DFT results

When an O atom (bonded to 1 In, 1 Ga and 1 Zn; 2.74 Å from the defect) at an O vacancy holding one H (charge +1; as H on metal; the missing O was bonded to 2 In and 2 Zn; nearest metals In at 1.9 Å, In at 2.4 Å, Zn at 2.8 Å, Zn at 2.8 Å and Zn at 3.0 Å) in amorphous InGaZnO4 (cooled at 270 K/ps) is calculated with DFT-r2SCAN (remark: not checked against measurements; a learned potential made the glass; without the cell's charged background, about 0.2 eV higher per unit of positive charge; with the core hole its sign may differ), the initial-state ΔBE(O 1s) vs. the O mean in the defect-free film is 0.28 eV and the initial-state O 1s core-level binding energy shift relative to the same atom in the defect-free structure is 0.22 eV.